{"formula": "EuBr₃·6H₂O", "sg": "No. 13", "xc": "r2SCAN+rVV10", "spin splitting between the valence band edges [eV]": 0.07, "opposite-spin CBM relative to the overall CBM [eV]": 3.98}
{"formula": "BiCmCl₆", "sg": "No. 5", "xc": "r2SCAN+rVV10", "spin splitting between the valence band edges [eV]": 0.16, "opposite-spin CBM relative to the overall CBM [eV]": 0.57}
{"formula": "BiCr3(BO3)4", "sg": "R32", "xc": "r2SCAN+U", "spin splitting between the valence band edges [eV]": 0.82, "opposite-spin CBM relative to the overall CBM [eV]": 0.50}
{"formula": "Cs₃GdV₂O₈", "sg": "No. 164", "xc": "r2SCAN meta-GGA", "spin splitting between the valence band edges [eV]": 0.06, "opposite-spin CBM relative to the overall CBM [eV]": 0.11}
{"formula": "cobalt chromite spinel", "xc": "r2SCAN+U", "spin splitting between the valence band edges [eV]": 0.85, "opposite-spin CBM relative to the overall CBM [eV]": 0.32}
{"formula": "MgCoFe₄O₈", "sg": "No. 160", "xc": "r2SCAN+U", "spin splitting between the valence band edges [eV]": 0.78, "opposite-spin CBM relative to the overall CBM [eV]": 0.43}
{"formula": "Ac₃NpO₇", "sg": "No. 63", "xc": "r2SCAN+U", "spin splitting between the valence band edges [eV]": 1.04, "opposite-spin CBM relative to the overall CBM [eV]": 0.53}
{"formula": "Li₄MnV₃O₈", "sg": "No. 12", "xc": "r2SCAN+U", "spin splitting between the valence band edges [eV]": 0.22, "opposite-spin CBM relative to the overall CBM [eV]": 0.16}
{"formula": "C8H10FeN4O6S2", "sg": "P-1", "xc": "r2SCAN+rVV10", "spin splitting between the valence band edges [eV]": 1.15, "opposite-spin CBM relative to the overall CBM [eV]": 0.46}
{"formula": "NpCm2N4", "sg": "Pbam", "xc": "r2SCAN meta-GGA", "spin splitting between the valence band edges [eV]": 0.79, "opposite-spin CBM relative to the overall CBM [eV]": 0.84}
{"formula": "K4IrO6", "sg": "R-3c", "xc": "r2SCAN meta-GGA", "spin splitting between the valence band edges [eV]": 0.51, "opposite-spin CBM relative to the overall CBM [eV]": 0.11}
{"formula": "RbCaPuCl₆", "sg": "No. 163", "xc": "r2SCAN+U", "spin splitting between the valence band edges [eV]": 1.96, "opposite-spin CBM relative to the overall CBM [eV]": 1.67}